{"formula": "NiIrMnTi", "sg": "No. 47", "xc": "DFT-PBEsol", "remark": "not the ground state; doubtful: it relaxed to a cell whose proportions differ from the given one's by over 8%", "Poisson's ratio (Hill average)": 0.277, "longitudinal speed of sound in a polycrystal [km/s]": 5.086, "transverse speed of sound in a polycrystal [km/s]": 2.827, "elastic Debye temperature [K]": 401.2}
{"formula": "Sn2Ge5C", "sg": "Cmm2", "xc": "SOGGA", "density of states within about 0.2 eV of the Fermi level [states/eV per atom]": 0.150}
{"formula": "LaRu2As2", "sg": "I4/mmm", "xc": "LDA+SOC", "density of states within about 0.2 eV of the Fermi level [states/eV per atom]": 0.549}
{"formula": "Y2BiSbS6", "sg": "Pm", "xc": "WC", "remark": "doubtful: it includes the strain energy of another functional's geometry", "formation energy [eV/atom]": -1.22}
{"formula": "Ti2PtPdIn2", "sg": "P-6m2", "xc": "DFT-r2SCAN", "density of states within about 0.2 eV of the Fermi level [states/eV per atom]": 0.674, "Drude plasma energy (mean over directions) [eV]": 4.717, "Drude plasma energy (in the basal plane) [eV]": 3.125, "Drude plasma energy (along c) [eV]": 6.871, "resistivity times mean free path, ρλ (mean over directions) [10⁻¹⁶ Ω m²]": 11.11, "resistivity times mean free path, ρλ (in the basal plane) [10⁻¹⁶ Ω m²]": 23.23}
{"formula": "CuAg2Mg", "sg": "No. 139", "xc": "DFT-PBEsol", "bulk modulus [GPa]": 101}
{"formula": "CuPdBa2P2", "sg": "No. 187", "xc": "DFT-r2SCAN", "density of states within about 0.2 eV of the Fermi level [states/eV per atom]": 0.238, "Drude plasma energy (mean over directions) [eV]": 3.282, "Drude plasma energy (in the basal plane) [eV]": 4.017, "Drude plasma energy (along c) [eV]": 0.179, "resistivity times mean free path, ρλ (mean over directions) [10⁻¹⁶ Ω m²]": 31.87, "resistivity times mean free path, ρλ (in the basal plane) [10⁻¹⁶ Ω m²]": 21.27}
{"formula": "Ni6Ge2Si", "sg": "No. 189", "xc": "DFT-PBEsol", "volume [Å³/atom]": 11.3}
{"formula": "AlSc3Si2", "sg": "No. 71", "xc": "DFT-r2SCAN", "computed band gap [eV]": 0.00}
{"formula": "Mo5W3", "sg": "No. 69", "xc": "DFT-r2SCAN", "density of states within about 0.2 eV of the Fermi level [states/eV per atom]": 0.515}
{"formula": "BaLiIn3", "sg": "I-4m2", "xc": "DFT-HSE06", "remark": "without LO-TO splitting", "highest zone-center phonon frequency [cm-1]": 281}
{"formula": "SrSn3Se4", "sg": "Cmmm", "xc": "DFT-PBEsol", "bulk modulus [GPa]": 53}